DFT results

[RPBE on r2SCAN geometries] mixed OH/H2O-terminated AlN(0001), 3:1 OH:H2O over the top Al atoms, recoil ejection of N from the surface, N bonded to 4 Al atoms of the slab and 2.87 Å lower than the highest atom, initial velocity along the outward normal, 1.00 nm² supercell, T = 0 K (remark: not checked against measurements): unrelaxed binding energy of N (cost of removal as a neutral atom, all atoms fixed) = 10.50 eV
[RPBE ΔSCF on r2SCAN+rVV10 geometries] uncovered (111) face of copper, C atom (in CO; bonded to O, and to 3 Cu of the surface) of the adsorbed product of the step CoCp(CO)2 → Co(C5H5)(CO)* + CO*, adsorbed at a surface density of 1.14 × 10¹⁴ per cm² (remark: not checked against measurements; not fully relaxed in its magnetic state; the product may have lower forms): C 1s CLS (ref. C bonded to O and Co in gaseous Co(C5H5)(CO)2, work function of the adsorbate-free surface added) = -2.37 eV
[r2SCAN molecular dynamics] bare Pt(111), recoil ejection of Pt from the surface, kick 25° from the outward normal at a random open azimuth to the Pt atom, which has 9 Pt-Pt bonds to the surface and is outermost, 0.80 nm² cell at 0 K, one trajectory after a recoil of 10.52 eV: sphere-integrated magnetic moment on the Pt after 19.34 fs = 0.19 Bohr magnetons, sphere-integrated magnetic moment on the Pt after 37.03 fs = 0.22 Bohr magnetons, sphere-integrated magnetic moment on the Pt after 55.63 fs = 0.34 Bohr magnetons, sphere-integrated magnetic moment on the Pt after 75.39 fs = 0.48 Bohr magnetons, sphere-integrated magnetic moment on the Pt after 100.47 fs = 0.84 Bohr magnetons, sphere-integrated magnetic moment on the Pt after 128.18 fs = 1.01 Bohr magnetons
[HISS] interstitial O near the Si(001)/HfO2 interface, 0.6 Å into the Si from interface 2, the lower (001) face of Si against HfO2, bonded to 2 Si at charge 0, bonded to 1 Hf + 1 Si at charge -2 (remark: one site in one model; one charge is only metastable; its rebonding leaves an atom further out short of a bond; its depth differs with its charge; the same calculation in HSE06 missed its lab check): E(0/-2) − EV, with EV of Si = 1.76 eV
[r2SCAN] vanadium aluminum carbide (V2AlC) in P6_3/mmc, O trapped at a vacancy of Al, O with 2 Al and 2 V neighbors: shortest O-Al interatomic distance = 1.82 Å, shortest O-V interatomic distance = 2.07 Å, off-center displacement of O from the vacancy at the nearest ideal Al site = 1.62 Å
[RPBE on r2SCAN+rVV10 geometries] a shorted capacitor of wurtzite Al0.67Sc0.33N (0001) between Ti-ended TiN(111) electrodes, 8 cation planes thick, ordered alloy with zigzag chains of the rarer cation, rock-salt TiN strained to fit the film, single domain, with 1/3 O added for each outermost cation at its top interface, polarized away from the top interface (remark: not checked against measurements; the electrode is strained by up to 5.6%; an interface reacted; sensitive to spin; carriers spilled into the film in r2SCAN+rVV10, so barriers and fields reflect a pinned band edge, not the interface): change in electron barrier height at the top interface relative to the stoichiometric interface = -0.88 eV
[r2SCAN] titanium mononitride (TiN) in Fm-3m, ordered alloy with W on 1 of 8 Ti sites, neutral Ti7WN8 cell of symmetry Fm-3m, in tension along [100], other stresses relaxed: stored elastic energy at 1% elongation = 1.8 meV/atom, stored elastic energy at 2.5% elongation = 10.2 meV/atom, stored elastic energy at 5% elongation = 36.6 meV/atom, stored elastic energy at 7.5% elongation = 74.3 meV/atom, stored elastic energy at 10% elongation = 118.8 meV/atom, stored elastic energy at 12.5% elongation = 166.7 meV/atom
[TASK] interstitial O near the interface of amorphous ZrO2 on amorphous Al2O3, 4.9 Å into the amorphous Al2O3 from interface 1, bonded to 2 Al + 1 O at charge +2, bonded to 4 Al at charge -2 (remark: one site in one model; not converged with the cell's size; the same calculation in HSE06 missed its lab check): disproportionation energy U_eff for 2 D^q → D^(q+1) + D^(q−1), q = +1 = 0.48 eV